titanium disilicide (#15), In$_{Si}$ defect (12-fold site), site fraction 1/20 by DFT-PBEsol -> D(E) averaged from about 0.4 eV below to about 0.4 eV above E$_{F}$ 0.286 states/eV per atom
silver aluminum telluride (#166) by DFT-PBEsol -> unit cell dimension a 4.048 Å, c lattice constant 20.12 Å
Sc$_{5}$Si$_{3}$ (#193), Ti$_{Sc}$ defect (8-fold site), with 10% titanium by revPBE (remark: doubtful: the average over energy may be far from the value at the Fermi level itself, and can even change the other way) -> D(E) averaged from about 0.4 eV below to about 0.4 eV above E$_{F}$ 0.773 states/eV per atom
boron nitride (110) surface (#216), 5.1 Å thick layer by LAK (remark: doubtful: it includes the strain energy of another functional's geometry) -> surface formation energy 2.7 J/m2